First-principles data

## non-crystalline Ga-Zn oxide of metal composition Ga:Zn = 1:5, O atom (bonded to 1 Ga and 2 Zn at 1.81 to 1.92 Å) (the lower in coupling of 2 such), pristine structure from quench run 6
HSE06 on r²SCAN geometries results
remark: such values missed their lab check; a learned potential made the glass
C_Q (e²qQ/h) of ¹⁷O: 4.39 MHz

## amorphous SiO2 with 1.4 free OH per nm², one impact of a neutral 50 eV Ar atom, incident at 30° from the normal, on a line that passes 1.65 Å from O 0.6 Å below the top and 1.90 Å from Si 1.2 Å below the top, slab at 0 K, depths below the host's highest atom, negative above it
r²SCAN molecular dynamics results
remark: one trajectory, not a mean; a learned potential made the glass
projectile's kinetic energy 26.7 fs into the simulation: 43.92 eV
projectile's kinetic energy 31.2 fs into the simulation: 44.03 eV
projectile's kinetic energy 53.6 fs into the simulation: 34.54 eV
projectile's kinetic energy 60.5 fs into the simulation: 15.51 eV
projectile's kinetic energy 96.5 fs into the simulation: 1.05 eV
projectile's kinetic energy 240.5 fs into the simulation: 1.73 eV

## wurtzite AlN (space group P6₃mc, #186), Ti–Mg complex (Ti_Al–Mg_Al), charge -1, spin 1/2, about Cs symmetry, nucleus: N with 3 Al at 1.87 Å and 1 Ti at 2.09 Å, 2.09 Å from the atom with the most spin
DD-PBE0 on HSE06 geometries results
¹⁴N isotropic hyperfine coupling constant: -3.02 MHz
¹⁴N dipolar HFCC A_dip (A∥ = A_iso + 2A_dip): 1.20 MHz
quadrupolar coupling constant CQ for nitrogen-14: 0.29 MHz
local spin population from Voronoi analysis: 0.029 electrons

## amorphous oxide with a metal composition of In:Ga:Zn = 1:2:1, Zn atom (bonded to 4 O; 3.71 Å from the defect) at an O vacancy (charge +2; the missing O was bonded to 2 Ga and 2 Zn; nearest metals Ga at 2.1 Å, Zn at 2.2 Å, Zn at 2.5 Å, Ga at 2.6 Å and Ga at 3.4 Å)
DFT (r2SCAN) results
remark: such values missed their lab check; a learned potential made the glass; the sign means little, as η is near 1
zinc-67 quadrupolar coupling C_Q: -16.4 MHz
electric-field-gradient (EFG) asymmetry η: 0.94